Simulation summary

* isolated neutral Te–Ba diatomic system, lowest electronic state found, the interaction energy over the bare nuclei's repulsion: scalar-relativistic r2SCAN (remark: not checked against measurements) screening function (2.4 Å apart) -0.000105, screening function (2.6 Å apart) -0.000207
* substitutional fluorine impurity (F_O) in an amorphous oxide of Ga and Zn in the atomic ratio 1:5: r2SCAN (remark: a learned potential made the glass; not checked against measurements) standard deviation over sites of the reaction energy of filling the O vacancy (from ½F2, charge 0 when empty and +1 when filled, Fermi level at the conduction band minimum) 0.20 eV, standard deviation over sites of the reaction energy of filling the O vacancy (from ½F2, charge +2 when empty and +1 when filled, Fermi level at the conduction band minimum) 0.47 eV
* the gas-phase ion-pair formation e⁻ + AlCl(NMe3) → Al(NMe3)⁺ + Cl⁻ + e⁻: B2GP-PLYP-D3(BJ)//ωB97X-D3(BJ) (remark: not checked against measurements) thermochemical threshold energy at 0 K 6.17 eV
* Si–Cl bond cleavage in SiH₃-Cl by HF₂⁻ in aqueous solution, 3 further explicit waters, etchant at 1 mol/L, associative path: r2SCAN-D4/SMD//B3LYP-D4 (remark: this method missed its lab check) Gibbs energy of the reactant complex relative to the separated reactants (25 °C) 12.3 kJ/mol, Gibbs energy of the intermediate relative to the separated reactants (adduct, 25 °C) -18.9 kJ/mol, Gibbs energy of the product complex relative to the separated reactants (25 °C) -28.6 kJ/mol
* germanium-I, Fᵢ-C_Ge complex, at the measured lattice, charge -1, atom: Ge with 1 F at 2.11 Å, 1 C at 2.13 Å and 3 Ge at 2.51 to 2.55 Å, 2.1 Å from the defect: HSE06 ΔSCF on r2SCAN geometries (remark: such values missed their lab check; one k-point can split like atoms by about 0.3 eV) core-level Ge 2p binding-energy shift (relative to the perfect crystal) 0.15 eV
* gaseous WI6, name: tungsten hexaiodide: ωB97X-D3(BJ) (remark: the neutral has a lower form) W-I distance (center to ligand) 2.627 Å, smallest I-W-I angle 90 degrees, largest I-W-I angle 180 degrees
* aqueous reaction H3PO4 + In(OH)2(OGa(OH)2(H2O))(H2O) → P(O)(OH)2(OGa(OH)2(H2O)) + In(OH)3(H2O), undissociated molecules at 1 mol/L in pure water, no explicit solvent: ωB97M-V/SMD//B3LYP-D4 (remark: checked against only a few measurements) Gibbs energy of reaction at 25 °C -2.7 kJ/mol, electronic energy of reaction 11.9 kJ/mol
* monoclinic zirconium dioxide [P2₁/c], point defect Cr_Zr, net spin 2 μB at charge 0 and 3 μB at charge -1: r2SCAN (remark: the host also self-traps holes; from an extrapolated curve; such barriers missed their lab check, and real ones can be far lower) classical capture barrier from the configuration-coordinate curves (hole capture at charge -1) 0.03 eV
* interstitial H in loosely packed, low-density amorphous InGaZnO₄ (4.75 g/cm³), 168-atom sample no. 8: HSE06 + transition-state theory with r2SCAN prefactors (remark: a learned potential made the glass; the activation energy is too high, to judge by measurements) log10 of the defect's diffusivity in cm²/s (charge +1, at 100 °C) -26.4, log10 of the defect's diffusivity in cm²/s (charge +1, at 200 °C) -21.3, log10 of the defect's diffusivity in cm²/s (charge +1, at 300 °C) -17.9, log10 of the defect's diffusivity in cm²/s (charge +1, at 400 °C) -15.6
* a 4-layer stack of WSe2 in AbA CaC AcA CbC stacking, sites lettered from the bottom, anions in capitals: r2SCAN+rVV10 spacing between the facing atomic planes of layers 1 and 2 (from the bottom) 3.279 Å, spacing between the facing atomic planes of layers 2 and 3 (from the bottom) 3.260 Å, spacing between the facing atomic planes of layers 3 and 4 (from the bottom) 3.279 Å
* Rh2As [Fm-3m]: LAK (remark: not checked against measurements) Fermi surface area summed over both spins 29.6 Å⁻², mean Fermi velocity 8.43 ×10⁵ m/s, density of states at the Fermi level 0.342 states/(eV atom)
* gamma′-Cu₃Al, with the a axis shorter than b: PBEsol + Boltzmann transport (remark: the same calculation in r2SCAN missed its lab check) phonon-limited resistivity at 373 K (along a) 4.50 μΩ cm, phonon-limited resistivity at 373 K (along b) 6.70 μΩ cm, phonon-limited resistivity at 373 K (along c) 6.68 μΩ cm, phonon-limited resistivity at 373 K (averaged over directions) 5.75 μΩ cm